Calculated properties

rubidium iron tin bromide (RbFe2SnBr8) [P1, #1] | r2SCAN+U+rVV10 | Bader volume averaged over Rb sites 29.8 Å^3 | Bader volume averaged over Fe sites 13.2 Å^3 | Bader volume averaged over Sn sites 24.7 Å^3 | Bader volume averaged over Br sites 39.1 Å^3
KBiC2O6 [C2/c, #15] | r2SCAN shifted to the HSE06 gap + spin-orbit coupling | long-wavelength index of refraction 1.79 | electronic part of the relative permittivity (εel) 3.22 | n(589 nm) 1.83 | optical birefringence (λ → ∞) 0.134 | birefringence value (Δn) at λ = 589 nm 0.143 | Abbe number Vd 29
Ag-Au-Bi compound AgAu4Bi [P6/mmm, #191] | r²SCAN | width of the energy range where the principal components of Re ε differ in sign 0.00 eV | average interband dielectric loss factor ε″ over the 800–2500 nm band 31
InCrSe2 [R-3m] | r²SCAN | shortest Cr–Se distance 2.49 angstrom | shortest In–Se distance 2.97 angstrom
titanium oxide (TiO2) [P3121, #152] | HSE06 | calculated smallest valence-to-conduction band separation at the same k-point 5.24 eV | bandgap calculated with spin–orbit coupling (SOC) 5.23 eV [lab value: TiO2 (anatase, I41/amd): smallest direct gap = 3.5 eV; TiO2 (phase not stated): band gap = 3.0 eV (298 K)]
Mg-Fe-Zn compound MgFeZn [Imma, #74] | r²SCAN | shortest Fe–Zn distance 2.53 angstrom | shortest Mg–Fe distance 2.92 angstrom
La5Co2 [C2/c] | r²SCAN | plasma energy ħω_p 1.94 eV | RMS Fermi velocity 2.33 ×10⁵ m/s | electrical resistivity times electron MFP 32.2 ×10⁻¹⁶ Ω m² | lowest Drude plasma frequency 1.62 eV | maximum plasma energy ħω_p 2.32 eV | ρ0λ along the best axis 23.1 ×10⁻¹⁶ Ω m²
VRbH2Cl8 [P-1, #2] | r2SCAN+rVV10 | atomic volume 22.7 Å3/atom
Ca-Au-In-Ga compound Ca2Au2InGa3 [Cm, #8] | r²SCAN | width of the energy range where the principal components of Re ε differ in sign 0.00 eV | average interband dielectric loss factor ε″ over the 800–2500 nm band 32
Sr-Ag compound SrAg [Pnma, #62] | r²SCAN | mean atoms-in-molecules (AIM) charge on Sr 1.29 e | mean atoms-in-molecules (AIM) charge on Ag -1.29 e
Sr2CoP2O8 [P21/c, #14] | r2SCAN+U | per-atom electron population of the occupied Co(3d) states 7.2 | occupied Co 3d band center relative to the valence band maximum -2.27 eV | per-atom electron population of the occupied P(3p) states 1.0 | occupied P 3p band center relative to the valence band maximum -5.34 eV | per-atom electron population of the occupied O(2p) states 5.1 | occupied O 2p band center relative to the valence band maximum -3.10 eV
CrP2O7 [P21, #4] | r2SCAN+U | electron density-of-states effective mass 4.8 m_e | Nc at 300 K 2.6e+20 per cm³ | energy separation to the next conduction band of the same spin 0.00 eV | energy offset to the CBM of the other spin channel 1.92 eV | mh 5.9 m_e | DOS effective mass m*_DOS (holes) 8.4 m_e